First-principles data

Crystal	Symmetry	Functional	Workfunction [eV]
Ti3NbTc4(114) surface	I4/mmm, no. 139	DFT-r2SCAN	4.48